Simulation summary

SrPd₂Bi₂ (space group #2), Pdᵢ× defect, 30-atom cell, from the pure elements by MACE-MPA-0 (machine-learned potential) → formation enthalpy -0.05 eV
TiRuNiAl (space group #216), Al_Ni× defect, 32-atom cell, from the pure elements by optB86b-vdW (remark: doubtful: it includes the strain energy of another functional's geometry) → formation enthalpy 0.72 eV
In₂Al₃Sb₅ (space group #119), V_Al× defect (site 2 of 2), 30-atom cell, from the pure elements by DFT (PBEsol) → formation enthalpy 2.35 eV
WMo₃Se₈ (space group #44), W_Mo× defect (site 2 of 2), 24-atom cell, from the pure elements by optB88-vdW (remark: doubtful: it includes the strain energy of another functional's geometry) → formation enthalpy 0.38 eV
WMoS₃Se (space group #8), Moᵢ× defect, 36-atom cell, from the pure elements by rVV10 → formation enthalpy 3.86 eV
In₃AlN₃As (space group #156), As_In× defect (site 2 of 3), 32-atom cell, from the pure elements by DFT (r2SCAN) → formation enthalpy 2.79 eV
ZrSnS3Se (space group C2/m), neutral Zr vacancy, 24-atom cell, from the pure elements by DFT (PBEsol) → formation enthalpy 6.94 eV
InGa3S4 (space group R3m), neutral S vacancy (site 1 of 4), 32-atom cell, from the pure elements by DFT (r2SCAN) (remark: doubtful: it includes the strain energy of another functional's geometry) → formation enthalpy 3.44 eV
Ca₂AsI (space group #166), Fᵢ× defect, 28-atom cell, from the pure elements by DFT (PBEsol) → formation enthalpy -2.94 eV
ScPtZn (space group #63), Znᵢ× defect, 36-atom cell, from the pure elements by r2SCAN+D3(BJ)-ATM → formation enthalpy 1.44 eV
Sc₂CrPt₉ (space group #123), Bᵢ× defect, 24-atom cell, from the pure elements by DFT (r2SCAN) → formation enthalpy -0.45 eV
NaAuS (space group #194), V_Au× defect, 24-atom cell, from the pure elements by r2SCAN+D3(BJ) (remark: doubtful: it includes the strain energy of another functional's geometry) → formation enthalpy -0.32 eV
Sc₂NiAg (space group #123), V_Sc× defect, 32-atom cell, from the pure elements by hybrid DFT (HSE06) (remark: doubtful: it includes the strain energy of another functional's geometry) → formation enthalpy 1.38 eV
Sn₂S₃Te (space group #156), V_S× defect (site 5 of 6), 48-atom cell, from the pure elements by PET-MAD-S 1.6 (machine-learned potential) (remark: doubtful: it includes the strain energy of another functional's geometry) → formation enthalpy 1.87 eV
cadmium oxide (CdO) (space group #186), V_O× defect (site 1 of 2), 32-atom cell, O-rich by r2SCAN+D3(BJ) → formation enthalpy 2.70 eV
La₄BiAs₂Se (space group #10), V_As× defect (site 1 of 2), 32-atom cell, from the pure elements by DFT (r2SCAN) → formation enthalpy 4.47 eV